Relaxed structures from a DFT study of Nb on Ga's site in GaAlSb2 (P-4m2)

They can include metastable forms and reference structures, such as a clean host or a free molecule. Learned potentials proposed many of the starting structures, and made any amorphous part.

A periodic cell (Al12Ga11NbSb24, charge +2), relaxed in r2SCAN+rVV10 with forces of up to 0.12 eV/Å left:
48
Lattice="-4.3383 -8.6766 -6.1288 4.3383 -8.6766 6.1288 -8.6766 4.3383 6.1288" pbc="T T T"
Nb -4.361 -8.649 -6.059
Al -6.535 -6.518 -3.045
Sb -2.186 -13.01 -1.523
Sb -6.491 -8.685 -1.522
Sb -2.174 -8.671 -1.516
Sb -6.514 -4.339 -1.539
Sb -2.195 -4.321 -1.511
Ga -4.347 -13 -0.001
Ga -4.338 -8.679 0.01
Ga -4.36 -4.361 0.013
Ga -8.629 -4.356 0.051
Sb 0.019 -15.042 1.539
Sb -4.335 -10.852 1.521
Sb -0.008 -10.812 1.53
Sb -8.673 -6.539 1.523
Sb -4.338 -6.519 1.518
Sb -0.002 -6.525 1.528
Sb -0.005 -2.258 1.517
Sb -8.663 -2.161 1.515
Sb -4.345 -2.185 1.514
Al -6.513 -10.817 3.032
Al -2.178 -10.853 3.06
Al -10.815 -6.498 3.082
Al -6.499 -6.502 3.053
Al -2.176 -6.498 3.055
Al -10.794 -2.163 3.091
Al -6.503 -2.191 3.062
Al -2.213 -2.177 3.092
Sb -6.514 -13.027 4.615
Sb -6.467 -8.673 4.582
Sb -2.177 -8.676 4.569
Sb 2.121 -8.679 4.611
Sb -6.504 -4.35 4.6
Sb -2.164 -4.349 4.6
Sb -6.478 -0.015 4.585
Ga -8.654 -8.57 6.043
Ga -4.32 -8.677 6.125
Ga -8.665 -4.328 6.109
Ga -4.334 -4.342 6.112
Ga -8.659 -0.084 6.051
Ga -4.326 -0.013 6.122
Ga -0.087 -8.68 6.177
Sb -4.334 -6.504 7.629
Sb 0 -6.487 7.645
Sb -4.337 -2.186 7.632
Al -2.176 -6.551 9.16
Al -6.493 -6.542 9.155
Al -6.493 -2.127 9.168

A periodic cell (Al12Ga11NbSb24, atomic moments summing to 1.4 μB), relaxed in r2SCAN+rVV10 with forces of up to 0.11 eV/Å left:
48
Lattice="-4.3383 -8.6766 -6.1288 4.3383 -8.6766 6.1288 -8.6766 4.3383 6.1288" pbc="T T T"
Nb -4.342 -8.668 -6.094
Al -6.525 -6.491 -3.041
Sb -2.174 -13.031 -1.525
Sb -6.501 -8.678 -1.531
Sb -2.161 -8.669 -1.541
Sb -6.496 -4.328 -1.513
Sb -2.16 -4.313 -1.514
Ga -8.671 -8.676 -0.007
Ga -4.326 -8.67 -0.014
Ga -8.65 -4.338 0.011
Ga -4.326 -4.334 0.008
Sb -4.324 -10.836 1.5
Sb -0.011 -10.838 1.505
Sb -8.673 -6.513 1.521
Sb -4.333 -6.509 1.514
Sb -0.007 -6.521 1.507
Sb -8.675 -2.164 1.519
Sb -4.337 -2.168 1.524
Sb 0.007 -15.079 1.587
Sb 0 -2.263 1.582
Al -6.49 -10.835 3.033
Al -2.171 -10.852 3.061
Al -10.827 -6.523 3.083
Al -6.503 -6.507 3.058
Al -2.17 -6.51 3.061
Al -6.507 -2.171 3.06
Al -2.187 -2.193 3.094
Al -10.82 -2.137 3.086
Sb -6.444 -13.015 4.555
Sb -6.508 -8.68 4.585
Sb -2.188 -8.683 4.588
Sb 2.097 -8.682 4.559
Sb -2.189 -4.359 4.619
Sb -6.508 -4.341 4.593
Sb -6.496 -0.001 4.589
Ga -4.347 -8.68 6.118
Ga -0.038 -8.683 6.13
Ga -8.679 -8.648 6.101
Ga -8.676 -4.339 6.116
Ga -4.353 -4.347 6.139
Ga -0.005 -4.336 6.125
Ga -8.663 -0.027 6.112
Sb -4.344 -6.52 7.645
Sb 0.006 -6.51 7.636
Sb -4.34 -2.169 7.641
Al -6.522 -6.522 9.164
Al -2.159 -6.522 9.168
Al -6.518 -2.159 9.167

A periodic cell (Al12Ga11NbSb24, charge -2, atomic moments summing to 1.3 μB), relaxed in r2SCAN+rVV10 with forces of up to 0.19 eV/Å left:
48
Lattice="-4.3383 -8.6766 -6.1288 4.3383 -8.6766 6.1288 -8.6766 4.3383 6.1288" pbc="T T T"
Al -2.221 -10.86 -3.105
Al -2.212 -6.454 -3.104
Al -6.54 -6.37 -2.987
Sb -2.228 -13.049 -1.593
Sb -6.509 -8.67 -1.593
Sb -2.208 -8.656 -1.594
Sb -2.22 -4.278 -1.575
Sb -6.522 -4.232 -1.461
Ga -0.061 -13.035 -0.073
Ga -0.053 -4.328 -0.061
Ga -4.363 -8.669 -0.021
Ga -0.049 -8.684 -0.027
Ga -8.734 -4.301 -0.014
Ga -4.344 -4.297 0.023
Ga -2.878 -0.006 0.849
Sb -0.103 -10.884 1.442
Sb -0.108 -6.488 1.446
Sb -0.078 -15.118 1.549
Sb -4.334 -10.852 1.488
Sb -8.722 -6.503 1.478
Sb -4.339 -6.497 1.507
Sb -0.083 -2.229 1.54
Sb -8.731 -2.12 1.475
Sb -4.32 -2.168 1.559
Al -6.507 -10.876 3.024
Al -6.54 -6.511 3.021
Al -6.537 -2.148 3.014
Al -2.211 -10.721 3.12
Al -2.213 -6.655 3.133
Al -2.201 -2.3 3.15
Sb 1.807 -8.671 4.316
Sb -6.577 -13.018 4.591
Sb -6.55 -8.693 4.551
Sb -6.556 -4.333 4.558
Sb -6.528 0.015 4.565
Sb -2.202 -4.453 4.65
Sb -1.949 -8.696 4.789
Ga -4.291 -8.691 5.954
Nb 4.013 -8.666 6.079
Ga -4.394 -4.385 6.12
Ga -0.014 -4.385 6.138
Ga -4.334 -0.008 6.08
Sb -4.364 -6.58 7.589
Sb -4.349 -2.177 7.597
Sb 0.024 -6.526 7.663
Al -6.567 -6.518 9.049
Al -6.568 -2.148 9.043
Al -2.175 -6.489 9.147

A periodic cell (Al12Ga11NbSb24, charge -4), relaxed in r2SCAN+rVV10 with forces of up to 0.18 eV/Å left:
48
Lattice="-4.3383 -8.6766 -6.1288 4.3383 -8.6766 6.1288 -8.6766 4.3383 6.1288" pbc="T T T"
Al -2.352 -10.809 -3.235
Al -2.364 -6.54 -3.215
Al -6.42 -6.388 -3.059
Sb -2.203 -12.964 -1.656
Sb -6.53 -8.657 -1.601
Sb -2.199 -8.679 -1.599
Sb -2.262 -4.398 -1.599
Sb -6.572 -4.263 -1.491
Ga -8.884 -4.309 -0.116
Ga -0.093 -12.91 0.03
Ga -4.363 -8.668 -0.046
Ga -4.378 -4.296 0.029
Ga -0.089 -8.701 0.126
Ga -0.142 -4.458 0.067
Sb -0.147 -15.287 1.248
Sb -0.172 -2.074 1.264
Sb -8.749 -6.475 1.45
Sb -4.23 -10.848 1.471
Sb -4.324 -6.508 1.521
Sb -8.784 -2.167 1.478
Sb 0.219 -10.864 1.658
Sb 0.186 -6.529 1.652
Sb -4.377 -2.219 1.669
Al -6.437 -10.879 2.962
Al -2.059 -10.778 3.049
Al -6.551 -6.505 3.016
Al -2.1 -6.62 3.068
Al -2.122 -2.267 3.09
Al -6.626 -2.171 3.075
Sb 1.161 -8.668 3.966
Sb -6.594 -8.697 4.533
Sb -6.82 -12.983 4.557
Sb -6.61 -4.352 4.605
Sb -2.158 -4.422 4.618
Sb -6.641 0.034 4.566
Sb -2.037 -8.708 4.737
Nb 3.354 -8.684 5.473
Ga -4.359 -8.712 5.991
Ga -4.399 0.046 6.021
Ga 0.047 -4.381 6.11
Ga -4.371 -4.349 6.095
Ga 1.12 -8.684 6.82
Sb -4.29 -2.122 7.546
Sb -4.352 -6.556 7.56
Sb 0.034 -6.447 7.755
Al -2.205 -6.449 9.145
Al -5.611 -6.382 9.907
Al -5.548 -2.312 9.914

A periodic cell (Al12Ga11NbSb24, charge -3, atomic moments summing to 0.6 μB), relaxed in r2SCAN+rVV10 with forces of up to 0.22 eV/Å left:
48
Lattice="-4.3383 -8.6766 -6.1288 4.3383 -8.6766 6.1288 -8.6766 4.3383 6.1288" pbc="T T T"
Al -2.341 -10.778 -3.217
Al -2.358 -6.57 -3.201
Al -6.417 -6.398 -3.062
Sb -2.165 -12.893 -1.59
Sb -6.486 -8.662 -1.595
Sb -2.15 -8.677 -1.556
Sb -2.217 -4.46 -1.549
Sb -6.569 -4.274 -1.488
Ga -8.872 -4.312 -0.091
Ga -4.285 -13.06 -0.002
Ga -4.326 -8.685 -0.022
Ga -4.372 -4.331 0.023
Ga -0.032 -12.974 0.055
Ga -0.059 -4.384 0.079
Ga -0.021 -8.698 0.151
Sb -0.144 -15.346 1.249
Sb -0.144 -1.997 1.249
Sb -4.233 -10.863 1.499
Sb -8.742 -6.476 1.466
Sb -4.305 -6.52 1.534
Sb -8.785 -2.161 1.485
Sb 0.22 -10.896 1.677
Sb 0.221 -6.489 1.666
Sb -4.354 -2.251 1.662
Al -6.438 -10.888 2.99
Al -6.538 -6.502 3.023
Al -2.07 -10.776 3.084
Al -2.087 -6.617 3.087
Al -2.09 -2.263 3.078
Al -6.612 -2.164 3.063
Sb 1.067 -8.626 3.953
Sb -6.584 -8.695 4.535
Sb -6.821 -12.989 4.594
Sb -2.142 -4.415 4.621
Sb -6.584 -4.342 4.605
Sb -6.591 0.037 4.561
Sb -2.063 -8.702 4.765
Nb 3.321 -8.67 5.37
Ga -4.383 -8.697 6.014
Ga -4.36 0.048 6.027
Ga -4.359 -4.335 6.097
Ga 1.113 -8.73 6.8
Sb -4.343 -6.541 7.581
Sb -4.265 -2.115 7.553
Sb 0.044 -6.478 7.74
Al -2.19 -6.447 9.151
Al -5.985 -6.432 9.678
Al -5.845 -2.24 9.7

A periodic cell (Al12Ga11NbSb24, charge -3, atomic moments summing to 1.8 μB), relaxed in r2SCAN+rVV10 with forces of up to 0.18 eV/Å left:
48
Lattice="-4.3383 -8.6766 -6.1288 4.3383 -8.6766 6.1288 -8.6766 4.3383 6.1288" pbc="T T T"
Al -2.224 -10.869 -3.106
Al -2.231 -6.461 -3.097
Al -6.523 -6.367 -3.019
Sb -2.221 -13.062 -1.607
Sb -6.518 -8.663 -1.595
Sb -2.188 -8.67 -1.588
Sb -2.214 -4.279 -1.578
Sb -6.525 -4.246 -1.463
Ga -0.067 -13.074 -0.06
Ga -4.357 -8.671 -0.032
Ga -0.048 -8.688 -0.009
Ga -8.769 -4.304 -0.043
Ga -4.337 -4.299 0.027
Ga -0.057 -4.283 -0.029
Ga -2.889 -0.012 0.919
Sb -0.078 -10.91 1.434
Sb -0.068 -6.467 1.437
Sb -0.064 -15.195 1.512
Sb -4.32 -10.849 1.497
Sb -8.717 -6.499 1.475
Sb -4.322 -6.505 1.513
Sb -8.74 -2.135 1.489
Sb -0.057 -2.135 1.507
Sb -4.349 -2.187 1.585
Al -6.506 -10.886 3.02
Al -6.537 -6.52 3.014
Al -6.563 -2.159 3.041
Al -2.174 -10.74 3.115
Al -2.167 -6.637 3.122
Al -2.182 -2.279 3.114
Sb 1.554 -8.667 4.255
Sb -6.555 -8.695 4.544
Sb -6.66 -12.998 4.624
Sb -2.174 -4.427 4.635
Sb -6.558 -4.349 4.569
Sb -6.55 0.023 4.562
Sb -1.936 -8.693 4.785
Nb 3.848 -8.664 5.926
Ga -4.299 -8.695 5.962
Ga -4.374 -4.378 6.108
Ga 0.008 -4.384 6.144
Ga -4.348 0.01 6.061
Sb -4.367 -6.563 7.594
Sb -4.334 -2.169 7.575
Sb 0 -6.505 7.694
Al -6.554 -6.502 9.073
Al -6.533 -2.174 9.056
Al -2.198 -6.455 9.172

A periodic cell (Al12Ga11NbSb24, charge -1, atomic moments summing to 0.8 μB), relaxed in r2SCAN+rVV10 with forces of up to 0.13 eV/Å left:
48
Lattice="-4.3383 -8.6766 -6.1288 4.3383 -8.6766 6.1288 -8.6766 4.3383 6.1288" pbc="T T T"
Al -2.154 -10.862 -3.033
Al -6.515 -6.492 -3.035
Sb -2.154 -13.035 -1.524
Sb -6.51 -8.675 -1.519
Sb -2.148 -8.666 -1.532
Sb -6.483 -4.322 -1.513
Sb -2.133 -4.308 -1.521
Ga -0.002 -13.061 0.04
Ga -4.322 -8.666 -0.017
Ga -0.006 -8.675 0.013
Ga -8.657 -4.336 -0.009
Ga -4.305 -4.329 0.002
Ga 0.022 -4.298 0.035
Sb -0.016 -10.855 1.486
Sb -4.317 -10.832 1.492
Sb -8.68 -6.51 1.521
Sb -4.34 -6.507 1.518
Sb -0.018 -6.5 1.486
Sb -8.678 -2.166 1.517
Sb -4.337 -2.166 1.53
Sb 0.011 -15.201 1.604
Sb 0.005 -2.151 1.586
Al 2.138 -10.871 3.024
Al -6.481 -10.826 3.028
Al 2.133 -6.491 3.033
Al -2.162 -10.845 3.061
Al -6.514 -6.513 3.066
Al -2.167 -6.518 3.06
Al -6.512 -2.167 3.064
Al -2.175 -2.185 3.094
Al -10.817 -2.136 3.098
Sb -6.442 -13.015 4.523
Sb 2.079 -8.687 4.518
Sb -6.529 -8.683 4.592
Sb -2.193 -8.683 4.601
Sb -2.186 -4.359 4.611
Sb -6.519 -4.339 4.599
Sb -6.502 0 4.595
Ga -4.361 -8.678 6.118
Ga -0.024 -8.686 6.122
Ga -4.352 -4.347 6.138
Ga 0.006 -4.339 6.117
Ga -4.339 -0.004 6.131
Sb -4.345 -6.518 7.648
Sb 0.016 -6.516 7.633
Sb -4.348 -2.173 7.65
Al -2.148 -6.53 9.163
Nb -4.352 -4.331 12.215

A periodic cell (Al12Ga11NbSb24, charge -1, atomic moments summing to 1.8 μB), relaxed in r2SCAN+rVV10 with forces of up to 0.12 eV/Å left:
48
Lattice="-4.3383 -8.6766 -6.1288 4.3383 -8.6766 6.1288 -8.6766 4.3383 6.1288" pbc="T T T"
Al -2.174 -10.877 -3.029
Al -6.544 -6.463 -3.009
Al -2.172 -6.453 -3.025
Sb -2.161 -13.054 -1.526
Sb -6.511 -8.667 -1.527
Sb -2.154 -8.664 -1.547
Sb -6.516 -4.295 -1.481
Sb -2.156 -4.295 -1.5
Ga -0.002 -13.039 0.01
Ga -4.322 -8.66 -0.025
Nb -12.903 -4.329 0.034
Ga -8.689 -4.319 0.014
Ga -4.328 -4.317 0.02
Ga 0.011 -4.315 0.021
Sb -4.315 -10.835 1.47
Sb -0.007 -10.848 1.495
Sb -8.697 -6.508 1.523
Sb -4.344 -6.507 1.515
Sb -0.014 -6.513 1.498
Sb -8.702 -2.153 1.533
Sb -4.338 -2.149 1.526
Sb -0.031 -15.118 1.64
Sb -0.035 -2.223 1.63
Al -6.479 -10.825 2.995
Al 2.15 -10.847 3.038
Al 2.149 -6.529 3.041
Al -2.171 -10.848 3.053
Al -6.52 -6.515 3.058
Al -2.176 -6.517 3.059
Al -6.516 -2.158 3.055
Al -2.206 -2.199 3.121
Sb -6.4 -13.017 4.452
Sb -6.519 -8.692 4.582
Sb -2.168 -8.687 4.585
Sb 2.201 -8.693 4.572
Sb -2.2 -4.375 4.629
Sb -6.515 -4.337 4.586
Sb -6.512 0.012 4.589
Ga -4.344 -8.69 6.099
Ga 0.036 -8.695 6.075
Ga -4.363 -4.362 6.142
Ga 0.001 -4.36 6.121
Ga -8.68 -4.338 6.12
Ga -4.343 0.003 6.122
Sb -4.357 -6.539 7.637
Sb 0.027 -6.541 7.616
Sb -4.351 -2.171 7.634
Al -2.146 -6.534 9.125

A periodic cell (Al12Ga11NbSb24, charge +1, atomic moments summing to 0.7 μB), relaxed in r2SCAN+rVV10 with forces of up to 0.12 eV/Å left:
48
Lattice="-4.3383 -8.6766 -6.1288 4.3383 -8.6766 6.1288 -8.6766 4.3383 6.1288" pbc="T T T"
Nb -4.351 -8.658 -6.085
Al -6.52 -6.507 -3.053
Sb -2.18 -13.019 -1.541
Sb -6.486 -8.684 -1.533
Sb -2.167 -8.67 -1.535
Sb -6.486 -4.335 -1.536
Sb -2.161 -4.319 -1.535
Ga -8.659 -8.685 -0.01
Ga -4.327 -8.678 -0.002
Ga -8.623 -4.347 0.017
Ga -4.324 -4.345 -0.008
Sb 0.018 -15.054 1.535
Sb -4.325 -10.851 1.511
Sb -0.003 -10.822 1.512
Sb -8.661 -6.524 1.513
Sb -4.326 -6.51 1.504
Sb 0 -6.53 1.51
Sb 0.005 -2.272 1.519
Sb -8.658 -2.166 1.509
Sb -4.335 -2.18 1.51
Al -6.502 -10.83 3.033
Al -6.49 -6.502 3.046
Al -2.166 -10.85 3.058
Al -10.816 -6.504 3.067
Al -2.167 -6.507 3.052
Al -10.802 -2.157 3.071
Al -6.496 -2.183 3.055
Al -2.191 -2.18 3.078
Sb -6.458 -13.021 4.604
Sb -6.488 -8.673 4.576
Sb -2.188 -8.679 4.579
Sb 2.094 -8.685 4.593
Sb -2.166 -4.35 4.594
Sb -6.502 -4.345 4.591
Sb -6.475 -0.01 4.578
Ga -4.337 -8.68 6.116
Ga -0.067 -8.683 6.148
Ga -8.67 -8.6 6.06
Ga -8.668 -4.336 6.106
Ga -4.334 -4.343 6.112
Ga -0.002 -4.331 6.12
Ga -8.652 -0.066 6.069
Sb -4.329 -6.508 7.626
Sb 0.006 -6.497 7.64
Sb -4.332 -2.183 7.631
Al -6.496 -6.527 9.148
Al -2.165 -6.531 9.163
Al -6.5 -2.15 9.161

A periodic cell (Al24Ga23NbSb48, charge -1, atomic moments summing to 1.9 μB), relaxed in r2SCAN+rVV10:
96
Lattice="8.6766 0 -12.2576 4.3383 13.0149 -6.1288 8.6766 4.3383 12.2576" pbc="T T T"
Al 10.843 6.503 -15.316
Al 10.846 10.839 -15.308
Sb 10.848 8.67 -13.771
Sb 10.856 13.023 -13.778
Sb 15.184 13.013 -13.779
Ga 8.685 8.674 -12.266
Ga 8.689 13.013 -12.262
Ga 13.021 13.017 -12.251
Nb 8.702 0.059 -12.245
Ga 8.682 4.374 -12.25
Ga 13.014 8.675 -12.243
Sb 8.697 10.843 -10.754
Sb 8.68 6.534 -10.722
Sb 13.017 6.507 -10.725
Sb 13.021 10.855 -10.721
Sb 17.351 15.175 -10.746
Sb 8.679 2.28 -10.637
Al 6.487 2.19 -9.163
Al 10.865 2.195 -9.15
Al 6.511 6.512 -9.185
Al 10.849 6.508 -9.187
Al 6.534 10.817 -9.225
Al 10.849 10.847 -9.191
Al 15.192 10.85 -9.193
Sb 15.185 8.685 -7.653
Sb 6.578 12.993 -7.724
Sb 6.497 4.353 -7.63
Sb 10.861 4.363 -7.615
Sb 6.501 8.68 -7.643
Sb 10.839 8.683 -7.647
Sb 10.868 13.02 -7.647
Sb 15.196 13.021 -7.647
Ga 4.338 4.345 -6.117
Ga 8.674 4.343 -6.116
Ga 13.028 4.35 -6.108
Ga 4.337 8.65 -6.106
Ga 8.671 8.681 -6.126
Ga 13.014 8.683 -6.138
Ga 8.699 13.014 -6.131
Ga 13.031 13.018 -6.129
Ga 17.365 13.015 -6.127
Sb 4.35 2.175 -4.612
Sb 8.679 2.178 -4.592
Sb 4.334 6.488 -4.581
Sb 8.676 6.52 -4.593
Sb 13.015 6.534 -4.597
Sb 4.342 10.807 -4.58
Sb 17.358 10.847 -4.606
Sb 8.674 10.852 -4.596
Sb 13.017 10.853 -4.606
Sb 13.019 15.189 -4.596
Sb 17.362 15.189 -4.601
Al 2.185 2.183 -3.081
Al 6.51 2.172 -3.059
Al 10.853 2.172 -3.064
Al 6.508 6.508 -3.054
Al 10.846 6.513 -3.058
Al 15.187 6.518 -3.072
Al 10.844 10.84 -3.068
Al 15.19 10.835 -3.068
Al 15.194 15.179 -3.067
Al 6.51 10.828 -3.047
Sb 15.153 4.319 -1.579
Sb 2.17 4.343 -1.517
Sb 6.508 4.343 -1.515
Sb 10.838 4.344 -1.52
Sb 6.515 8.672 -1.496
Sb 10.845 8.682 -1.511
Sb 15.193 8.68 -1.515
Sb 10.844 13.013 -1.527
Sb 15.191 13.009 -1.527
Ga 4.338 4.334 0.002
Ga 8.678 4.335 0.002
Ga 13.016 4.338 -0.009
Ga 8.682 8.668 0.017
Ga 13.022 8.677 0.003
Ga 8.672 13.004 -0.011
Ga 13.019 13.013 -0.013
Sb 4.333 2.175 1.534
Sb 8.685 6.503 1.54
Sb 13.024 6.514 1.526
Sb 8.688 10.85 1.531
Sb 13.023 10.855 1.525
Sb 13.026 15.182 1.517
Al 10.843 15.156 3.037
Al 6.505 2.169 3.064
Al 6.509 6.507 3.069
Al 10.861 6.502 3.065
Al 10.857 10.848 3.068
Sb 6.511 4.342 4.613
Sb 10.856 4.338 4.606
Sb 10.856 8.678 4.605
Sb 10.855 13.016 4.612
Ga 8.687 4.337 6.125
Ga 8.683 8.673 6.119
Sb 8.683 6.517 7.651

A periodic cell (Al24Ga23NbSb48, charge +2), relaxed in r2SCAN+rVV10:
96
Lattice="8.6766 0 -12.2576 4.3383 13.0149 -6.1288 8.6766 4.3383 12.2576" pbc="T T T"
Sb 10.854 8.67 -13.776
Sb 10.856 13.017 -13.768
Sb 15.184 13.019 -13.765
Ga 13.02 8.68 -12.251
Ga 13.02 13.013 -12.24
Sb 8.683 2.226 -10.736
Sb 8.685 6.528 -10.726
Sb 13.023 6.511 -10.737
Sb 8.689 10.85 -10.738
Sb 13.018 10.843 -10.732
Sb 17.345 15.19 -10.743
Al 10.891 2.171 -9.163
Al 10.86 6.511 -9.196
Al 10.854 10.839 -9.192
Al 15.187 10.844 -9.196
Al 15.184 15.176 -9.194
Sb 6.517 4.344 -7.651
Sb 10.845 4.349 -7.65
Sb 6.529 8.665 -7.659
Sb 10.855 8.675 -7.652
Sb 15.188 8.678 -7.658
Sb 6.554 13.014 -7.668
Sb 10.86 13.015 -7.668
Sb 15.173 13.01 -7.659
Ga 8.681 4.333 -6.124
Ga 13.03 4.337 -6.141
Ga 8.693 8.667 -6.132
Ga 13.027 8.68 -6.135
Ga 8.752 13.019 -6.081
Ga 13.017 13.015 -6.122
Ga 17.332 13.003 -6.136
Sb 4.351 2.163 -4.612
Sb 8.679 2.169 -4.606
Sb 4.346 6.487 -4.604
Sb 8.681 6.504 -4.611
Sb 13.005 6.503 -4.618
Sb 4.336 10.786 -4.597
Sb 8.684 10.831 -4.608
Sb 13.012 10.844 -4.614
Sb 17.348 10.844 -4.613
Sb 13.013 15.184 -4.611
Sb 17.34 15.165 -4.609
Al 6.514 2.177 -3.064
Al 6.519 6.509 -3.069
Al 10.846 6.516 -3.068
Al 15.187 6.549 -3.104
Al 10.855 10.847 -3.062
Al 15.18 10.857 -3.079
Al 19.516 10.858 -3.083
Al 10.857 15.185 -3.061
Al 15.171 15.187 -3.062
Al 6.548 10.851 -3.035
Al 19.476 15.187 -3.036
Sb 6.517 4.343 -1.529
Sb 10.827 4.338 -1.543
Sb 15.137 4.342 -1.534
Sb 2.193 4.353 -1.533
Sb 6.503 8.67 -1.523
Sb 10.843 8.679 -1.528
Sb 15.167 8.687 -1.534
Sb 10.847 13.016 -1.528
Sb 15.18 13.016 -1.529
Ga 17.356 8.767 -0.064
Ga 8.674 4.34 0.008
Ga 12.932 4.335 0.044
Ga 4.358 4.354 -0.006
Ga 8.682 8.681 -0.007
Ga 13.005 8.688 -0.006
Ga 8.691 13.011 0.003
Ga 13.014 13.008 -0.01
Ga 17.345 13.025 -0.016
Sb 4.349 2.19 1.521
Sb 8.675 6.513 1.512
Sb 13.01 6.523 1.517
Sb 8.672 10.843 1.516
Sb 13.012 10.849 1.517
Sb 13.013 15.188 1.499
Al 10.841 10.837 3.048
Al 15.179 10.837 3.049
Al 10.849 15.145 3.028
Al 15.18 15.14 3.025
Al 6.514 6.513 3.059
Al 10.837 6.512 3.059
Al 15.147 6.504 3.088
Sb 6.513 4.343 4.593
Sb 10.848 4.344 4.595
Sb 10.844 8.677 4.597
Sb 10.821 13.005 4.596
Ga 8.681 4.341 6.109
Ga 13.008 4.338 6.121
Ga 8.678 8.685 6.115
Ga 13.006 8.665 6.113
Ga 13.011 12.935 6.068
Nb 13.014 17.348 6.128
Sb 8.679 6.507 7.629
Al 10.843 6.551 9.156

A periodic cell (Al24Ga23NbSb48, atomic moments summing to 1.4 μB), relaxed in r2SCAN+rVV10:
96
Lattice="8.6766 0 -12.2576 4.3383 13.0149 -6.1288 8.6766 4.3383 12.2576" pbc="T T T"
Sb 10.843 8.665 -13.767
Sb 10.849 13.016 -13.783
Sb 15.184 13.016 -13.787
Ga 8.675 8.679 -12.257
Ga 13.02 13.013 -12.26
Nb 8.671 0.004 -12.248
Ga 13.019 8.675 -12.25
Sb 17.339 15.175 -10.751
Sb 8.678 2.256 -10.684
Sb 8.677 6.53 -10.721
Sb 13.017 6.506 -10.731
Sb 8.689 10.845 -10.744
Sb 13.019 10.848 -10.734
Al 10.864 2.191 -9.171
Al 10.851 6.516 -9.19
Al 15.188 10.85 -9.195
Al 10.851 10.853 -9.194
Sb 6.511 8.677 -7.651
Sb 10.845 8.687 -7.655
Sb 15.188 8.682 -7.655
Sb 6.583 13.017 -7.697
Sb 10.871 13.021 -7.654
Sb 15.195 13.016 -7.653
Sb 6.508 4.353 -7.642
Sb 10.855 4.356 -7.638
Ga 4.344 0 -6.132
Ga 4.34 4.336 -6.129
Ga 8.681 4.34 -6.124
Ga 13.022 4.346 -6.119
Ga 4.34 8.637 -6.131
Ga 8.68 8.678 -6.128
Ga 13.016 8.688 -6.141
Ga 8.716 13.018 -6.122
Ga 13.031 13.019 -6.128
Ga 17.359 13.014 -6.128
Sb 4.352 2.172 -4.617
Sb 8.68 2.167 -4.609
Sb 4.341 6.487 -4.597
Sb 8.675 6.511 -4.605
Sb 13.004 6.525 -4.616
Sb 4.339 10.765 -4.554
Sb 8.683 10.844 -4.603
Sb 13.015 10.85 -4.611
Sb 17.348 10.846 -4.607
Sb 13.013 15.186 -4.603
Sb 17.348 15.181 -4.603
Al 2.184 2.187 -3.085
Al 6.513 2.173 -3.065
Al 10.845 2.169 -3.064
Al 6.511 6.509 -3.059
Al 10.842 6.517 -3.063
Al 15.17 6.529 -3.083
Al 10.85 10.845 -3.063
Al 15.18 10.85 -3.066
Al 19.518 10.849 -3.068
Al 15.181 15.186 -3.062
Al 6.526 10.829 -3.044
Al 19.504 15.168 -3.043
Sb 15.1 4.339 -1.573
Sb 2.17 4.345 -1.527
Sb 6.502 4.339 -1.522
Sb 10.816 4.343 -1.531
Sb 6.517 8.666 -1.506
Sb 10.846 8.68 -1.517
Sb 15.184 8.685 -1.522
Sb 10.847 13.015 -1.527
Sb 15.184 13.017 -1.523
Ga 4.337 4.339 0.001
Ga 8.663 4.338 0.005
Ga 12.967 4.336 0.002
Ga 8.682 8.67 0.014
Ga 13.016 8.677 0.003
Ga 17.355 8.725 -0.005
Ga 8.675 13.008 -0.013
Ga 13.014 13.013 -0.002
Sb 4.345 2.174 1.527
Sb 8.677 6.503 1.531
Sb 13.009 6.507 1.524
Sb 8.678 10.847 1.521
Sb 13.013 10.848 1.523
Sb 13.013 15.181 1.52
Al 10.827 15.167 3.041
Al 15.197 15.171 3.044
Al 6.509 2.174 3.07
Al 6.507 6.51 3.069
Al 10.846 6.508 3.069
Al 15.167 6.525 3.083
Al 10.845 10.846 3.064
Al 15.18 10.85 3.065
Sb 6.51 4.343 4.611
Sb 10.85 4.339 4.607
Sb 10.846 8.678 4.607
Sb 10.848 13.012 4.604
Ga 8.682 4.337 6.129
Ga 8.677 8.676 6.129
Sb 8.676 6.507 7.651
